When TaW2N5 (space group P3m1) is calculated with r²SCAN, the formation energy is -0.54 eV/atom.
We ran r²SCAN on MoYb2N4 (space group Fd-3m) and found that its formation energy is -1.01 eV/atom.
When MoTiCoS6 (space group Pm) is calculated with r2SCAN+rVV10, the formation energy is -0.95 eV/atom.
When Ca2SbF2 (space group I4/mmm) (no spin) is calculated with r²SCAN, the formation energy is -2.98 eV/atom.
We ran r²SCAN on VCoY2N4 (space group C2) and found that its formation energy is -1.14 eV/atom.
When Sc2B (space group R-3m) is calculated with r²SCAN, the formation energy is -0.12 eV/atom.
When VSbO4Se (space group P21) is calculated with r2SCAN+U+rVV10, the formation energy is -1.73 eV/atom.
We ran HSEsol on AlNaGe (space group Pnma) and found that its formation energy is -0.20 eV/atom.
We ran r²SCAN on CaB4 (calcium tetraboride) (space group P4/mbm) and found that its formation energy is -0.47 eV/atom.
We ran r2SCAN+rVV10 on Y2Pt2Te5 (space group C2/m) and found that its formation energy is -0.97 eV/atom.
We ran r2SCAN+U+rVV10 on CoSbF6 (space group P1) and found that its formation energy is -2.38 eV/atom.
When AlMgSr2N3 (space group P41) is calculated with r²SCAN, the formation energy is -1.06 eV/atom.
We ran r2SCAN+rVV10 on SnOS (space group C2/c) and found that its formation energy is -1.05 eV/atom.
We ran r²SCAN on Zr5O3 (space group I4/mmm) and found that its formation energy is -1.93 eV/atom.
We ran r²SCAN on In2S3 (indium sulphide) (space group R-3) and found that its formation energy is -0.73 eV/atom. Measurements on In2S3 (I41/amd) find a formation enthalpy of -355.6 kJ/mol (298 K).
We ran r2SCAN+rVV10 on Fe3HfAs4 (space group P-3m1) and found that its formation energy is -0.35 eV/atom.